First-principles data

Compound  Symmetry  Functional  Result
intermetallic Sr₂GaSn  P2₁/m  r²SCAN  states at the Fermi level per eV per atom of its element (Sr 4d) 0.41; states at the Fermi level per eV per atom of its element (Ga 4s) 0.010; states at the Fermi level per eV per atom of its element (Ga 4p) 0.72; states at the Fermi level per eV per atom of its element (Sn 5s) 0.006; states at the Fermi level per eV per atom of its element (Sn 5p) 0.25
Fe3NiSb4  P2/m  r²SCAN  states at Fermi level with spin-orbit coupling 0.53 per eV per atom